Simulation summary

compound	symmetry	theory	absorption of a small sphere in water (400 to 700 nm) [μm²/μm³]	absorption of a small sphere in water (700 to 1350 nm) [μm²/μm³]
LaInSnBi	Pmmm, no. 47	r²SCAN+rVV10	16	2.8
CaRhSi₃	I4mm, no. 107	r²SCAN	17	4.7
Sc₃CSb	Cmmm, no. 65	r²SCAN	13	7.5
MgAu₂Sn	Pm, no. 6	r²SCAN	13	2.5